First-principles data

According to r²SCAN+rVV10, Ti7MoN8 (Fm-3m) has a cell volume per atom of 9.5 Å^3/atom.

At the r2SCAN level, RbSmO2 (R-3m) shows a formation energy of -2.86 eV atom⁻¹.